Calculated properties

Crystal	Case	Functional	Remark	Result
hydrogenated amorphous silicon carbonitride (SiCN:H) with 39% H (modelled as Si36N22C28H54)	reaction Si-CH3 + CH3OH → Si-OCH3 + CH4 of one molecule with one Si-CH3 bond, at one 1.87 Å bond picked for a low transition state, with the attacked Si bonded to 2 N and 2 C, and the leaving C to 3 H and 1 Si at angles of 109°, 110° and 114° to the bond, with the molecule beside it, before it reacts	r²SCAN+rVV10	the glass is a bond-switching model	distance from the attacked Si to the leaving C 1.85 Å; distance from the attacked Si to the molecule's O 4.54 Å; distance from the molecule's O to the transferred H 0.99 Å; distance from the leaving C to the transferred H 3.82 Å
amorphous organosilicate dielectric (SiCOH) with a CH2 bridge fraction of 0.25 (model composition Si32C16O48H32)	reaction Si-C + HF → Si-F + H-C of one molecule with one Si-C bond, product of attack on Si (linked to 2 O, 2 C) with C leaving (linked to 2 H, 2 Si, at 107°/110°/115° to the bond), for one representative linkage of 1.86 Å	r²SCAN+rVV10	the glass is a bond-switching model	distance from the attacked Si to the leaving C 3.27 Å; distance from the attacked Si to the molecule's F 1.60 Å; distance from the molecule's F to the transferred H 2.50 Å; distance from the leaving C to the transferred H 1.10 Å